DFT results

tetragonal As1 B1 Ba1 Ir2 (space group #107), +1.8% shear strain between [110] and [001]
functional: sX-LDA
calculated band gap: 0.00 eV

Mg5Ag6Cd (space group Immm)
functional: DFT-HSE06
calculated band gap: 0.00 eV